Computed values

* hexagonal NbSe8W3 (space group P-6m2): r²SCAN+D3(BJ) ρ 8.458 g/cm^3, ⟨d_NN⟩ 2.546 Å, cell parameter a 3.337 Å, unit cell dimension c 25.97 Å, mean bond length between the Nb site and its 6 nearest neighbours 2.571 Å
* rhombohedral Hg2Mg5Se3Te4 (space group R3m): HSE06 ρ 4.865 g/cm^3, ⟨d_NN⟩ 2.692 Å, cell parameter a 4.447 Å, unit cell dimension c 75.94 Å, mean bond length between the Hg site and its 4 nearest neighbours 2.779 Å
* tetragonal Al8Hf (space group I4/mmm): r2SCAN ρ 4.392 g/cm^3, ⟨d_NN⟩ 2.827 Å, cell parameter a 8.627 Å, unit cell dimension c 4.006 Å, mean bond length between the Hf site and its 12 nearest neighbours 2.883 Å
* tetragonal BiScZn (space group I4/mmm): r2SCAN ρ 7.567 g/cm^3, ⟨d_NN⟩ 2.868 Å, cell parameter a 4.538 Å, unit cell dimension c 13.61 Å, mean bond length between the Sc site and its 12 nearest neighbours 3.082 Å
* tetragonal ordered Sn0.75Si0.25 (space group I-42d): r2SCAN ρ 6.468 g/cm^3, ⟨d_NN⟩ 2.839 Å, cell parameter a 7.961 Å, unit cell dimension c 6.225 Å, mean bond length between the Si site and its 6 nearest neighbours 2.872 Å
* Ca2ScNbO6 (space group Fm-3m): HSE06 ρ 4.079 g/cm^3, ⟨d_NN⟩ 2.137 Å, cell parameter a 7.996 Å, mean bond length between the Nb site and its 6 nearest neighbours 1.953 Å
* La2Ag2AlInGa4 (space group Pmm2): r2SCAN ρ 7.073 g/cm^3, ⟨d_NN⟩ 2.721 Å, cell parameter a 4.369 Å, b lattice parameter 4.382 Å, unit cell dimension c 11.21 Å, mean bond length between the Ag site and its 5 nearest neighbours 2.616 Å
* NbRu5PtAl5 (space group I-4m2): r2SCAN ρ 9.314 g/cm^3, ⟨d_NN⟩ 2.590 Å, cell parameter a 4.267 Å, unit cell dimension c 18.18 Å, mean bond length between the Pt site and its 14 nearest neighbours 2.792 Å
* tetragonal Al4CuIr3 (space group I4/mmm), 50% unlike-species pairs, I4/mmm ordering: r2SCAN ρ 11.62 g/cm^3, ⟨d_NN⟩ 2.575 Å, cell parameter a 4.181 Å, unit cell dimension c 24.45 Å
* cubic B6Co21Mn2 (space group Fm-3m), (001) in-plane biaxial strain of +1.5%: PBEsol ρ 8.517 g/cm^3, ⟨d_NN⟩ 2.087 Å, shortest center-to-vertex distance in the Mn coordination polyhedron 2.335 Å, distance from manganese to the furthest atom in its first coordination sphere 2.335 Å, strain perpendicular to the (001) plane -1.289 %
* tetragonal AlMo2Nb3 (space group P4/mmm): r2SCAN ρ 8.213 g/cm^3, ⟨d_NN⟩ 2.772 Å, cell parameter a 3.290 Å, unit cell dimension c 9.295 Å, mean bond length between the Nb site and its 14 nearest neighbours 2.980 Å
* RuIr4Si5 (space group Cmmm): PBEsol ρ 12.92 g/cm^3, ⟨d_NN⟩ 2.557 Å, cell parameter a 3.975 Å, b lattice parameter 19.91 Å, unit cell dimension c 3.282 Å, mean bond length between the Ir site and its 14 nearest neighbours 2.748 Å
* ScTa2Ga4 (space group I4/mmm): r2SCAN ρ 9.514 g/cm^3, ⟨d_NN⟩ 2.684 Å, cell parameter a 6.599 Å, unit cell dimension c 5.496 Å, mean bond length between the Ta site and its 10 nearest neighbours 2.750 Å
* tetragonal Co4GePt4 (space group I4/mmm): PBEsol ρ 15.50 g/cm^3, ⟨d_NN⟩ 2.547 Å, cell parameter a 7.877 Å, unit cell dimension c 3.760 Å, mean bond length between the Ge site and its 12 nearest neighbours 2.616 Å
* rhombohedral Cu3Pb (space group R-3m): r2SCAN ρ 10.68 g/cm^3, ⟨d_NN⟩ 2.613 Å, cell parameter a 5.099 Å, unit cell dimension c 24.73 Å, shortest interatomic distance involving Pb 2.898 Å
* tetragonal FeMnTi2 (space group P4/mmm), 33% unlike-species pairs, P4/mmm ordering: PBEsol ρ 6.832 g/cm^3, ⟨d_NN⟩ 2.535 Å